Computed values

Compound & System & Method & Remark & I$_{IR}$ per cell (E ⊥ surface) [km/mol] \\
\hline
SiO$_2$(101) (α-cristobalite, 4.9 single silanols/nm²) & band of the bend of OH bonded to Hf and Si (one mode per cell) at the reacting site before the step O-HfCl3* + Me2NNH2 → O-HfCl2(NHNMe2)* + HCl (earlier: HfCl4 binds at O-H and loses Cl as HCl), supercell cross-section 1.6 nm² & rev-vdW-DF2 & not checked against measurements & 120 \\